First-principles data

Calculations on an O atom (bonded to 2 In and 2 Zn; 3.43 Å from the defect) at an O vacancy holding one H (charge -1; as H on metal; the missing O was bonded to 2 In and 2 Zn; nearest metals Zn at 1.7 Å, Zn at 2.0 Å, In at 2.3 Å, In at 2.4 Å and Ga at 3.5 Å) in amorphous InGaZnO_x (In/Ga/Zn molar ratio 5/1/3) with r2SCAN (remark: not checked against measurements; a learned potential made the glass; it may ionize in a larger cell; metals trap two of the electrons, and in HSE06 such forms are almost never as stable as charge +1; without the cell's charged background, about 0.2 eV higher per unit of positive charge; with the core hole its sign may differ) yield an initial-state O 1s binding-energy shift (relative to its element's mean in the defect-free film) of 0.25 eV and an initial-state O 1s binding-energy shift (relative to the same atom without the defect) of 0.03 eV.
Calculations on an O atom (bonded to 2 Ga; to 1 In and 2 Ga without the defect; 3.74 Å from the defect) at interstitial H (charge -1; as a hydroxyl; nearest metals Ga at 2.4 Å, Ga at 2.5 Å, In at 2.5 Å, Ga at 3.3 Å and Ga at 3.5 Å) in amorphous InGaZnO_x (In/Ga/Zn molar ratio 1/4/1) with r2SCAN (remark: not checked against measurements; a learned potential made the glass; the structure isn't a minimum in HSE06; metals trap two of the electrons, and in HSE06 such forms are almost never as stable as charge +1; includes a lasting rearrangement of the glass; without the cell's charged background, about 0.2 eV higher per unit of positive charge; with the core hole its sign may differ) yield an initial-state O 1s binding-energy shift (relative to its element's mean in the defect-free film) of -0.52 eV and an initial-state O 1s binding-energy shift (relative to the same atom without the defect) of -1.39 eV.
Calculations on an O atom (bonded to 4 In; 3.53 Å from the defect) at an O vacancy (charge 0; the missing O was bonded to 2 In and 1 Ga; nearest metals In at 1.7 Å, In at 1.9 Å, Ga at 2.6 Å, Ga at 3.1 Å and Ga at 3.4 Å) in amorphous In-Ga-Zn oxide (In:Ga:Zn = 3:2:1) with r2SCAN (remark: not checked against measurements; a learned potential made the glass; with the core hole its sign may differ) yield an initial-state O 1s binding-energy shift (relative to its element's mean in the defect-free film) of -0.26 eV and an initial-state O 1s binding-energy shift (relative to the same atom without the defect) of -0.25 eV.
With r2SCAN, we obtain for an O atom (of a hydroxyl; neighbours Ga at 1.88 Å (which has 5 O), Zn at 1.96 Å (4 O); H at 1.002 Å; 1.0 Å from the defect) at interstitial H (charge +1; as a hydroxyl; nearest metals Zn at 2.3 Å, Ga at 2.3 Å, Zn at 2.8 Å, Ga at 2.9 Å and Ga at 3.0 Å) in amorphous InGaZnO_x (In/Ga/Zn molar ratio 1/3/2) (remark: not checked against measurements; a learned potential made the glass; includes a lasting rearrangement of the glass; without the cell's charged background, about 0.2 eV higher per unit of positive charge; with the core hole its sign may differ) an initial-state O 1s binding-energy shift (relative to its element's mean in the defect-free film) of 0.49 eV and an initial-state O 1s binding-energy shift (relative to the same atom without the defect) of 0.03 eV.
Calculations on an O atom (of a hydroxyl; neighbours Ga at 2.18 Å (which has 6 O), In at 2.22 Å (5 O), In at 2.45 Å (6 O); H at 0.967 Å; 0.97 Å from the defect) at an O vacancy holding two H (charge +2; as one H on metal and a hydroxyl; the missing O was bonded to 2 In and 1 Ga; nearest metals Ga at 1.9 Å, In at 2.2 Å, In at 2.2 Å, In at 3.4 Å and In at 3.7 Å) in amorphous In-Ga-O with In:Ga = 2:1 with r2SCAN (remark: not checked against measurements; a learned potential made the glass; without the cell's charged background, about 0.2 eV higher per unit of positive charge; with the core hole its sign may differ) yield an initial-state O 1s binding-energy shift (relative to its element's mean in the defect-free film) of 1.06 eV and an initial-state O 1s binding-energy shift (relative to the same atom without the defect) of 1.51 eV.
Calculations on an O atom (bonded to 1 Ga and 2 Zn; 2.33 Å from the defect) at interstitial H (charge +1; as a hydroxyl; nearest metals Zn at 2.5 Å, Zn at 2.5 Å, Zn at 2.5 Å, Zn at 2.8 Å and Zn at 2.8 Å) in amorphous Ga-Zn oxide (Ga:Zn = 1:2) with r2SCAN (remark: not checked against measurements; a learned potential made the glass; without the cell's charged background, about 0.2 eV higher per unit of positive charge; with the core hole its sign may differ) yield an initial-state O 1s binding-energy shift (relative to its element's mean in the defect-free film) of -0.06 eV and an initial-state O 1s binding-energy shift (relative to the same atom without the defect) of 0.28 eV.
Calculations on an O atom (bonded to 3 Ga; 3.25 Å from the defect) at interstitial H (charge -1; as a hydroxyl; nearest metals Zn at 2.4 Å, Zn at 2.5 Å, Ga at 2.6 Å, Ga at 2.8 Å and Zn at 3.0 Å) in amorphous Ga-Zn-O with Ga:Zn = 1:1 with r2SCAN (remark: not checked against measurements; a learned potential made the glass; metals trap two of the electrons; includes a lasting rearrangement of the glass; without the cell's charged background, about 0.2 eV higher per unit of positive charge; with the core hole its sign may differ) yield an initial-state O 1s binding-energy shift (relative to its element's mean in the defect-free film) of 0.26 eV and an initial-state O 1s binding-energy shift (relative to the same atom without the defect) of -0.23 eV.
Calculations on an O atom (bonded to 3 Ga; to 4 Ga without the defect; 2.64 Å from the defect) at an O vacancy holding two H (charge +2; as one H on metal and a hydroxyl; the missing O was bonded to 3 Ga; nearest metals Ga at 1.6 Å, Ga at 2.6 Å, Ga at 3.0 Å, Ga at 3.3 Å and Ga at 3.3 Å) in amorphous Ga-Zn-O with Ga:Zn = 5:1 with r2SCAN (remark: not checked against measurements; a learned potential made the glass; without the cell's charged background, about 0.2 eV higher per unit of positive charge; with the core hole its sign may differ) yield an initial-state O 1s binding-energy shift (relative to its element's mean in the defect-free film) of 0.74 eV and an initial-state O 1s binding-energy shift (relative to the same atom without the defect) of -0.04 eV.
Calculations on an O atom (bonded to 2 In and 2 Zn; 2.42 Å from the defect) at interstitial H (charge -1; as H on metal; nearest metals Zn at 1.7 Å, Zn at 1.8 Å, In at 2.9 Å, Zn at 3.0 Å and Zn at 3.2 Å) in amorphous In-Zn oxide (In:Zn = 1:2) with r2SCAN (remark: not checked against measurements; a learned potential made the glass; usually not the lowest form at this charge; without the cell's charged background, about 0.2 eV higher per unit of positive charge; with the core hole its sign may differ) yield an initial-state O 1s binding-energy shift (relative to its element's mean in the defect-free film) of 0.20 eV and an initial-state O 1s binding-energy shift (relative to the same atom without the defect) of -0.42 eV.
Calculations on an O atom (bonded to 1 Ga and 2 Zn; 3.65 Å from the defect) at an O vacancy holding one H (charge +1; as H on metal; the missing O was bonded to 1 Ga and 2 Zn; nearest metals Ga at 1.9 Å, Zn at 1.9 Å, Zn at 2.5 Å, Ga at 3.3 Å and Zn at 3.4 Å) in amorphous InGaZnO_x (In/Ga/Zn molar ratio 1/1/2) with r2SCAN (remark: not checked against measurements; a learned potential made the glass; without the cell's charged background, about 0.2 eV higher per unit of positive charge; with the core hole its sign may differ) yield an initial-state O 1s binding-energy shift (relative to its element's mean in the defect-free film) of -0.26 eV and an initial-state O 1s binding-energy shift (relative to the same atom without the defect) of 0.08 eV.
Calculations on an O atom (bonded to 4 Zn; 2.61 Å from the defect) at an O vacancy with one H 2.3 Å away (charge +1; as H on metal; the missing O was bonded to 1 In, 1 Ga and 2 Zn; the metals nearest to the vacant site are Ga at 2.0 Å, Zn at 2.2 Å, Zn at 2.4 Å, In at 3.0 Å and Ga at 3.1 Å) in am-InGaZnO4 with r2SCAN (remark: not checked against measurements; a learned potential made the glass; without the cell's charged background, about 0.2 eV higher per unit of positive charge; with the core hole its sign may differ) yield an initial-state O 1s binding-energy shift (relative to its element's mean in the defect-free film) of 0.30 eV and an initial-state O 1s binding-energy shift (relative to the same atom without the defect) of 0.20 eV.
Calculations on an O atom (bonded to 2 In and 2 Zn; 3.44 Å from the defect) at an O vacancy holding one H (charge +1; as H on metal; the missing O was bonded to 3 In; nearest metals In at 2.1 Å, In at 2.2 Å, In at 2.5 Å, Zn at 3.1 Å and Zn at 3.1 Å) in amorphous In-Zn-O with In:Zn = 2:1 with r2SCAN (remark: not checked against measurements; a learned potential made the glass; without the cell's charged background, about 0.2 eV higher per unit of positive charge; with the core hole its sign may differ) yield an initial-state O 1s binding-energy shift (relative to its element's mean in the defect-free film) of 0.29 eV and an initial-state O 1s binding-energy shift (relative to the same atom without the defect) of 0.06 eV.
Calculations on an O atom (neighbours Ga at 1.85 Å (which has 4 O), In at 2.09 Å (5 O), In at 2.14 Å (4 O); 2.57 Å from the defect) at an O vacancy (charge +2; the missing O was bonded to 3 In; nearest metals In at 2.2 Å, In at 2.4 Å, In at 2.7 Å, Ga at 2.8 Å and Zn at 3.3 Å) in amorphous In-Ga-Zn oxide (In:Ga:Zn = 2:3:1) with r2SCAN (remark: not checked against measurements; a learned potential made the glass; without the cell's charged background, about 0.2 eV higher per unit of positive charge; with the core hole its sign may differ) yield an initial-state O 1s binding-energy shift (relative to its element's mean in the defect-free film) of 0.42 eV and an initial-state O 1s binding-energy shift (relative to the same atom without the defect) of 0.77 eV.
With r2SCAN, we obtain for an O atom (bonded to 2 In and 1 Ga; 2.80 Å from the defect) at interstitial H (charge -1; as H on metal; nearest metals Ga at 1.7 Å, In at 2.3 Å, Ga at 2.9 Å, Ga at 3.2 Å and In at 3.3 Å) in amorphous In-Ga oxide (In:Ga = 3:1) (remark: not checked against measurements; a learned potential made the glass; usually not the lowest form at this charge; without the cell's charged background, about 0.2 eV higher per unit of positive charge; with the core hole its sign may differ) an initial-state O 1s binding-energy shift (relative to its element's mean in the defect-free film) of 0.03 eV and an initial-state O 1s binding-energy shift (relative to the same atom without the defect) of 0.04 eV.
With r2SCAN, we obtain for an O atom (bonded to 3 Ga; to 3 Ga and 1 Zn without the defect; 3.59 Å from the defect) at an O vacancy with two H 2.2 and 4.7 Å away (charge +2; as one H on metal and a hydroxyl; the missing O was bonded to 2 In, 1 Ga and 1 Zn; the metals nearest to the vacant site are Zn at 2.0 Å, Ga at 2.1 Å, In at 2.5 Å, In at 2.9 Å and Ga at 3.2 Å) in amorphous InGaZnO_x (In/Ga/Zn molar ratio 1/2/1) (remark: not checked against measurements; a learned potential made the glass; without the cell's charged background, about 0.2 eV higher per unit of positive charge; with the core hole its sign may differ) an initial-state O 1s binding-energy shift (relative to its element's mean in the defect-free film) of 0.31 eV and an initial-state O 1s binding-energy shift (relative to the same atom without the defect) of -0.30 eV.
With r2SCAN, we obtain for an O atom (bonded to 3 Ga; 3.93 Å from the defect) at interstitial H (charge -1; as a hydroxyl; nearest metals Ga at 2.6 Å, In at 2.7 Å, Ga at 2.8 Å, Ga at 2.9 Å and Ga at 3.2 Å) in amorphous In-Ga-O with In:Ga = 1:5 (remark: not checked against measurements; a learned potential made the glass; metals trap two of the electrons, and in HSE06 such forms are almost never as stable as charge +1; includes a lasting rearrangement of the glass; without the cell's charged background, about 0.2 eV higher per unit of positive charge; with the core hole its sign may differ) an initial-state O 1s binding-energy shift (relative to its element's mean in the defect-free film) of 0.11 eV and an initial-state O 1s binding-energy shift (relative to the same atom without the defect) of -0.17 eV.
With r2SCAN, we obtain for an O atom (bonded to 3 In and 1 Zn; 2.69 Å from the defect) at interstitial H (charge -1; as H on metal; nearest metals In at 1.9 Å, In at 2.0 Å, Zn at 2.7 Å, In at 3.2 Å and In at 3.4 Å) in amorphous In-Zn-O with In:Zn = 5:1 (remark: not checked against measurements; a learned potential made the glass; usually not the lowest form at this charge; without the cell's charged background, about 0.2 eV higher per unit of positive charge; with the core hole its sign may differ) an initial-state O 1s binding-energy shift (relative to its element's mean in the defect-free film) of 0.66 eV and an initial-state O 1s binding-energy shift (relative to the same atom without the defect) of -0.25 eV.
Calculations on an O atom (bonded to 2 In and 2 Zn; 2.83 Å from the defect) at interstitial H (charge -1; as H on metal; nearest metals Zn at 1.7 Å, In at 1.9 Å, Zn at 2.7 Å, Zn at 2.8 Å and Zn at 3.0 Å) in amorphous In-Zn-O with In:Zn = 1:5 with r2SCAN (remark: not checked against measurements; a learned potential made the glass; usually not the lowest form at this charge; includes a lasting rearrangement of the glass; without the cell's charged background, about 0.2 eV higher per unit of positive charge; with the core hole its sign may differ) yield an initial-state O 1s binding-energy shift (relative to its element's mean in the defect-free film) of -0.06 eV and an initial-state O 1s binding-energy shift (relative to the same atom without the defect) of 0.13 eV.
Calculations on an O atom (bonded to 4 Zn; 3.85 Å from the defect) at an O vacancy holding one H (charge -1; as H on metal; the missing O was bonded to 1 Ga and 3 Zn; nearest metals Zn at 1.6 Å, Zn at 2.2 Å, Zn at 2.2 Å, Ga at 2.3 Å and Zn at 3.3 Å) in amorphous Ga-Zn-O with Ga:Zn = 1:5 with r2SCAN (remark: not checked against measurements; a learned potential made the glass; it may ionize in a larger cell; metals trap two of the electrons, and in HSE06 such forms are almost never as stable as charge +1; without the cell's charged background, about 0.2 eV higher per unit of positive charge; with the core hole its sign may differ) yield an initial-state O 1s binding-energy shift (relative to its element's mean in the defect-free film) of -0.75 eV and an initial-state O 1s binding-energy shift (relative to the same atom without the defect) of -0.71 eV.
Calculations on an O atom (bonded to 2 Ga and 1 Zn; 3.13 Å from the defect) (the lower in shift of 2 such) at an O vacancy holding two H (charge +2; as one H on metal and a hydroxyl; the missing O was bonded to 2 Ga and 2 Zn; nearest metals Ga at 1.9 Å, Zn at 1.9 Å, Ga at 2.4 Å, Zn at 2.5 Å and Zn at 3.3 Å) in amorphous Ga-Zn-O with Ga:Zn = 2:1 with r2SCAN (remark: not checked against measurements; a learned potential made the glass; without the cell's charged background, about 0.2 eV higher per unit of positive charge; with the core hole its sign may differ) yield an initial-state O 1s binding-energy shift (relative to its element's mean in the defect-free film) of -0.42 eV and an initial-state O 1s binding-energy shift (relative to the same atom without the defect) of -0.30 eV.
With r2SCAN, we obtain for an O atom (bonded to 2 In and 2 Zn; 3.52 Å from the defect) at an O vacancy with one H 4.4 Å away (charge -1; as H on metal; the missing O was bonded to 3 In; the metals nearest to the vacant site are In at 1.5 Å, In at 2.2 Å, Ga at 2.5 Å, In at 2.7 Å and In at 3.5 Å) in amorphous In-Ga-Zn oxide (In:Ga:Zn = 3:1:2) (remark: not checked against measurements; a learned potential made the glass; it may ionize in a larger cell; metals trap two of the electrons, and in HSE06 such forms are almost never as stable as charge +1; includes a lasting rearrangement of the glass; without the cell's charged background, about 0.2 eV higher per unit of positive charge; with the core hole its sign may differ) an initial-state O 1s binding-energy shift (relative to its element's mean in the defect-free film) of -0.06 eV and an initial-state O 1s binding-energy shift (relative to the same atom without the defect) of -0.03 eV.
Calculations on an O atom (bonded to 3 Ga; 3.20 Å from the defect) at an O vacancy (charge 0; the missing O was bonded to 3 Ga; nearest metals Ga at 1.4 Å, Ga at 1.7 Å, Ga at 2.3 Å, Ga at 3.0 Å and Ga at 3.6 Å) in am-Ga2O3 with r2SCAN (remark: not checked against measurements; a learned potential made the glass; with the core hole its sign may differ) yield an initial-state O 1s binding-energy shift (relative to its element's mean in the defect-free film) of 0.20 eV and an initial-state O 1s binding-energy shift (relative to the same atom without the defect) of 0.01 eV.
Calculations on an O atom (bonded to 3 In; 2.92 Å from the defect) at interstitial H (charge -1; as a hydroxyl; nearest metals Ga at 2.5 Å, In at 2.7 Å, In at 2.9 Å, In at 2.9 Å and In at 2.9 Å) in amorphous In-Ga-Zn oxide (In:Ga:Zn = 10:1:1) with r2SCAN (remark: not checked against measurements; a learned potential made the glass; metals trap two of the electrons, and in HSE06 such forms are almost never as stable as charge +1; without the cell's charged background, about 0.2 eV higher per unit of positive charge; with the core hole its sign may differ) yield an initial-state O 1s binding-energy shift (relative to its element's mean in the defect-free film) of -0.29 eV and an initial-state O 1s binding-energy shift (relative to the same atom without the defect) of -0.15 eV.
With r2SCAN, we obtain for an O atom (neighbours Ga at 1.80 Å (which has 4 O), In at 2.04 Å (5 O), In at 2.32 Å (6 O); 3.34 Å from the defect) at an O vacancy holding one H (charge -1; as H on metal; the missing O was bonded to 2 In and 2 Zn; nearest metals Zn at 1.7 Å, In at 2.2 Å, Zn at 2.3 Å, In at 2.6 Å and Zn at 3.7 Å) in amorphous InGaZnO_x (In/Ga/Zn molar ratio 3/1/1) (remark: not checked against measurements; a learned potential made the glass; it may ionize in a larger cell; metals trap two of the electrons, and in HSE06 such forms are almost never as stable as charge +1; without the cell's charged background, about 0.2 eV higher per unit of positive charge; with the core hole its sign may differ) an initial-state O 1s binding-energy shift (relative to its element's mean in the defect-free film) of -0.32 eV and an initial-state O 1s binding-energy shift (relative to the same atom without the defect) of -0.84 eV.